DFT results

monoclinic Ba₂Ag₂Cu₂SeS₃ (space group Cm, No. 8) / PBEsol (remark: doubtful: the cell and its end members may not have kept one structure) / mixing enthalpy with respect to Cmme BaAgCuSe₂ and Cmme BaAgCuS₂ 0.583 meV per atom
monoclinic Ba₂Ag₂Cu₂Se₃S (space group Cm, No. 8) / BEEF-vdW (remark: doubtful: the cell and its end members may not have kept one structure) / mixing enthalpy with respect to Cmme BaAgCuSe₂ and Cmme BaAgCuS₂ 1.170 meV per atom